HSE06 on r2SCAN geometries run on amorphous InGaZnO4 of low density (5.53 g/cm³), O atom (bonded to 1 In, 1 Ga and 1 Zn at 1.84 to 2.04 Å), defect-free, quenched sample 7 (remark: such values missed their lab check; a learned potential made the glass) finished: quadrupole coupling C_Q of ¹⁷O = 5.90 MHz
DFT-r2SCAN run on amorphous In-Ga-Zn oxide (In:Ga:Zn = 3:1:2), O atom (bonded to 3 In and 1 Zn; 3.47 Å from the defect) at interstitial H (charge -1; as a hydroxyl; nearest metals Zn at 2.5 Å, Ga at 2.6 Å, Zn at 2.6 Å, Zn at 2.6 Å and In at 2.7 Å) (remark: such values missed their lab check; a learned potential made the glass; it may ionize in a larger cell; metals trap two of the electrons, and in HSE06 such forms are almost never as stable as charge +1; includes a lasting rearrangement of the glass) finished: quadrupole coupling C_Q of ¹⁷O = -3.09 MHz, field-gradient asymmetry η = 0.62
HSE06 on r2SCAN geometries run on amorphous In-Ga oxide (In:Ga = 1:2), O atom (bonded to 2 In and 1 Ga; to 2 In and 2 Ga without the defect; 2.84 Å from the defect) at an O vacancy holding two H (charge 0; as two H on metals; the missing O was bonded to 1 In and 2 Ga; nearest metals Ga at 1.9 Å, In at 2.4 Å, In at 3.1 Å, Ga at 3.3 Å and Ga at 3.4 Å) (remark: such values missed their lab check; a learned potential made the glass; includes a lasting rearrangement of the glass) finished: quadrupole coupling C_Q of ¹⁷O = 6.14 MHz
LAK on r2SCAN geometries run on amorphous In-Ga-Zn oxide (In:Ga:Zn = 5:1:6), O atom (bonded to 1 In and 3 Zn at 1.95 to 2.20 Å), defect-free, quenched sample 4 (remark: such values missed their lab check; a learned potential made the glass) finished: quadrupole coupling C_Q of ¹⁷O = 3.71 MHz
DFT-r2SCAN run on amorphous InGaZnO_x (In/Ga/Zn molar ratio 1/1/4), O atom (bonded to 1 In, 1 Ga and 2 Zn; 2.88 Å from the defect) at an O vacancy holding two H (charge +2; as one H on metal and a hydroxyl; the missing O was bonded to 1 Ga and 2 Zn; nearest metals Ga at 1.8 Å, Zn at 1.9 Å, Zn at 2.9 Å, Ga at 3.3 Å and Zn at 3.4 Å) (remark: such values missed their lab check; a learned potential made the glass) finished: quadrupole coupling C_Q of ¹⁷O = 2.00 MHz, field-gradient asymmetry η = 0.65
LAK on r2SCAN geometries run on amorphous In-Ga-Zn oxide (In:Ga:Zn = 1:3:6), O atom (bonded to 1 In and 3 Zn; to 4 Zn without the defect; 3.83 Å from the defect) at an O vacancy holding two H (charge +2; as one H on metal and a hydroxyl; the missing O was bonded to 1 Ga and 3 Zn; nearest metals Ga at 1.8 Å, Zn at 2.1 Å, Zn at 2.3 Å, Zn at 2.8 Å and Zn at 3.3 Å) (remark: such values missed their lab check; a learned potential made the glass; the structure isn't a minimum in HSE06; the sign means little, as η is near 1) finished: quadrupole coupling C_Q of ¹⁷O = -2.13 MHz
LAK on r2SCAN geometries run on amorphous GaZnO_x (Ga/Zn = 5/1), O atom (bonded to 3 Ga; 2.82 Å from the defect) at an O vacancy (charge +2; the missing O was bonded to 3 Ga and 1 Zn; nearest metals Ga at 1.9 Å, Zn at 2.4 Å, Ga at 2.4 Å, Ga at 2.5 Å and Ga at 3.2 Å) (remark: such values missed their lab check; a learned potential made the glass) finished: quadrupole coupling C_Q of ¹⁷O = 4.93 MHz
HSE06 on r2SCAN geometries run on amorphous InGaZnO_x (In/Ga/Zn molar ratio 2/2/1), O atom (bonded to 1 In and 2 Zn; 1.82 Å from the defect) at interstitial H (charge -1; as a hydroxyl; nearest metals Zn at 2.5 Å, In at 2.6 Å, In at 2.6 Å, Zn at 2.9 Å and Ga at 3.0 Å) (remark: such values missed their lab check; a learned potential made the glass; metals trap two of the electrons, and in HSE06 such forms are almost never as stable as charge +1; includes a lasting rearrangement of the glass) finished: quadrupole coupling C_Q of ¹⁷O = 4.35 MHz
HSE06 on r2SCAN geometries run on amorphous InGaZnO_x (In/Ga/Zn molar ratio 1/3/2), O atom (bonded to 3 Ga; 3.05 Å from the defect) at an O vacancy (charge 0; the missing O was bonded to 2 In and 1 Ga; nearest metals Ga at 1.6 Å, In at 1.7 Å, In at 2.2 Å, Zn at 2.7 Å and Ga at 2.7 Å) (remark: such values missed their lab check; a learned potential made the glass) finished: quadrupole coupling C_Q of ¹⁷O = 5.16 MHz
HSE06 on r2SCAN geometries run on amorphous In-Ga-Zn oxide (In:Ga:Zn = 1:2:1), O atom (bonded to 2 Ga and 1 Zn; 3.74 Å from the defect) at interstitial H (charge -1; as a hydroxyl; nearest metals Zn at 2.3 Å, Zn at 2.4 Å, Ga at 2.5 Å, In at 2.7 Å and In at 3.0 Å) (remark: such values missed their lab check; a learned potential made the glass; metals trap two of the electrons, and in HSE06 such forms are almost never as stable as charge +1) finished: quadrupole coupling C_Q of ¹⁷O = 5.69 MHz
DFT-r2SCAN run on amorphous InGaZnO_x (In/Ga/Zn molar ratio 10/1/1), O atom (bonded to 4 In; 2.89 Å from the defect) at an O vacancy holding one H (charge -1; as H on metal; the missing O was bonded to 4 In; nearest metals In at 2.2 Å, In at 2.2 Å, In at 2.2 Å, In at 2.3 Å and In at 3.6 Å) (remark: such values missed their lab check; a learned potential made the glass; it may ionize in a larger cell; metals trap two of the electrons, and in HSE06 such forms are almost never as stable as charge +1) finished: quadrupole coupling C_Q of ¹⁷O = -1.75 MHz, field-gradient asymmetry η = 0.50
DFT-r2SCAN run on amorphous In-Ga-Zn oxide (In:Ga:Zn = 2:1:1), O atom (neighbours Zn at 2.03 Å (which has 3 O), Zn at 2.04 Å (4 O), In at 2.19 Å (5 O), In at 2.23 Å (6 O); 2.52 Å from the defect) at interstitial H (charge -1; as H on metal; nearest metals Zn at 1.7 Å, In at 2.0 Å, Ga at 2.7 Å, In at 3.2 Å and In at 3.3 Å) (remark: such values missed their lab check; a learned potential made the glass; usually not the lowest form at this charge) finished: quadrupole coupling C_Q of ¹⁷O = 1.80 MHz, field-gradient asymmetry η = 0.54
r2SCAN with semicore states run on amorphous InGaZnO_x (In/Ga/Zn molar ratio 4/1/1), O atom (bonded to 2 In, 1 Ga and 1 Zn at 2.00 to 2.30 Å), defect-free, quenched sample 3 (remark: such values missed their lab check; a learned potential made the glass) finished: quadrupole coupling C_Q of ¹⁷O = 1.67 MHz
DFT-r2SCAN run on amorphous In-Ga-Zn oxide (In:Ga:Zn = 2:3:1), O atom (bonded to 1 In and 2 Ga at 1.84 to 2.18 Å) (the lower in coupling of 2 such), defect-free, quenched sample 2 (remark: such values missed their lab check; a learned potential made the glass) finished: quadrupole coupling C_Q of ¹⁷O = 5.11 MHz, field-gradient asymmetry η = 0.72
DFT-r2SCAN run on amorphous GaZnO_x (Ga/Zn = 1/5), O atom (bonded to 4 Zn; 3.80 Å from the defect) at interstitial H (charge +1; as a hydroxyl; nearest metals Ga at 2.3 Å, Zn at 2.6 Å, Ga at 2.7 Å, Zn at 2.9 Å and Zn at 3.1 Å) (remark: such values missed their lab check; a learned potential made the glass) finished: quadrupole coupling C_Q of ¹⁷O = 2.80 MHz, field-gradient asymmetry η = 0.63
HSE06 on r2SCAN geometries run on amorphous InGaO_x (In/Ga = 3/1), O atom (bonded to 3 In; to 4 In without the defect; 3.12 Å from the defect) at interstitial H (charge -1; as H on metal; nearest metals In at 1.7 Å, Ga at 2.3 Å, In at 3.0 Å, Ga at 3.2 Å and Ga at 3.2 Å) (remark: such values missed their lab check; a learned potential made the glass; the structure isn't a minimum in HSE06; usually not the lowest form at this charge; includes a lasting rearrangement of the glass) finished: quadrupole coupling C_Q of ¹⁷O = 3.23 MHz
DFT-r2SCAN run on amorphous InGaZnO_x (In/Ga/Zn molar ratio 3/1/1), O atom (bonded to 3 In; 3.49 Å from the defect) at interstitial H (charge -1; as H on metal; nearest metals In at 1.9 Å, In at 2.1 Å, In at 2.9 Å, In at 3.2 Å and In at 3.7 Å) (remark: such values missed their lab check; a learned potential made the glass; usually not the lowest form at this charge; includes a lasting rearrangement of the glass) finished: quadrupole coupling C_Q of ¹⁷O = 4.80 MHz, field-gradient asymmetry η = 0.28
DFT-r2SCAN run on amorphous InGaZnO_x (In/Ga/Zn molar ratio 1/1/2), O atom (bonded to 2 Ga and 1 Zn; 3.13 Å from the defect) at an O vacancy (charge 0; the missing O was bonded to 2 Ga and 1 Zn; nearest metals Ga at 1.6 Å, Ga at 1.6 Å, Zn at 2.4 Å, Zn at 3.2 Å and Zn at 3.6 Å) (remark: such values missed their lab check; a learned potential made the glass) finished: quadrupole coupling C_Q of ¹⁷O = 5.80 MHz, field-gradient asymmetry η = 0.28
LAK on r2SCAN geometries run on amorphous InZnO_x (In/Zn = 5/1), O atom (bonded to 3 In and 1 Zn; 3.85 Å from the defect) at interstitial H (charge +1; as a hydroxyl; nearest metals In at 2.4 Å, In at 2.5 Å, In at 2.6 Å, In at 2.8 Å and In at 3.3 Å) (remark: such values missed their lab check; a learned potential made the glass) finished: quadrupole coupling C_Q of ¹⁷O = 2.30 MHz
HSE06 on r2SCAN geometries run on amorphous InGaZnO_x (In/Ga/Zn molar ratio 3/2/1), O atom (bonded to 2 In, 1 Ga and 1 Zn; 3.23 Å from the defect) at an O vacancy (charge +2; the missing O was bonded to 4 In; nearest metals In at 2.4 Å, In at 2.6 Å, In at 2.6 Å, In at 2.7 Å and Ga at 3.8 Å) (remark: such values missed their lab check; a learned potential made the glass) finished: quadrupole coupling C_Q of ¹⁷O = 2.29 MHz
DFT-r2SCAN run on amorphous InGaZnO_x (In/Ga/Zn molar ratio 5/1/3), O atom (bonded to 2 In and 2 Zn at 2.03 to 2.37 Å), defect-free, quenched sample 1 (remark: such values missed their lab check; a learned potential made the glass; the sign means little, as η is near 1) finished: quadrupole coupling C_Q of ¹⁷O = -2.82 MHz, field-gradient asymmetry η = 0.99
LAK on r2SCAN geometries run on amorphous In-Zn oxide (In:Zn = 1:1), O atom (bonded to 1 In and 3 Zn; 3.92 Å from the defect) at an O vacancy holding one H (charge -1; as H on metal; the missing O was bonded to 3 In and 1 Zn; nearest metals In at 1.7 Å, In at 2.3 Å, In at 2.5 Å, In at 2.5 Å and Zn at 3.5 Å) (remark: such values missed their lab check; a learned potential made the glass; it may ionize in a larger cell; metals trap two of the electrons, and in HSE06 such forms are almost never as stable as charge +1; the sign means little, as η is near 1) finished: quadrupole coupling C_Q of ¹⁷O = -2.38 MHz
HSE06 on r2SCAN geometries run on non-crystalline In2O3, O atom (bonded to 3 In; 2.67 Å from the defect) at interstitial H (charge -1; as H on metal; nearest metals In at 1.8 Å, In at 2.2 Å, In at 2.8 Å, In at 3.4 Å and In at 3.5 Å) (remark: such values missed their lab check; a learned potential made the glass; usually not the lowest form at this charge) finished: quadrupole coupling C_Q of ¹⁷O = 5.61 MHz